Calculated properties

compound & case & functional & remark & optical (-2 → -1) transition level above the o-Hf0.5Zr0.5O2 VBM [eV] & relaxation energy after the vertical transition from charge -2 to -1 [eV] & ΔQ = (Σ m_i ΔR_i²)^½ between charge states -1 and -2 [amu^½ Å] \\
\hline
Si_Hf defect near the orthorhombic Hf0.5Zr0.5O2(100)/amorphous SiO2 interface & 6-coordinated site (all O) in amorphous SiO2, 0.1 Å away from interface 1 & hybrid DFT (HSE06) & one site in one model; a metastable level; includes a wider rearrangement of the stack; not converged with the cell's size; this method missed its lab check; includes rebonding & 0.62 & 3.97 & 14.6 \\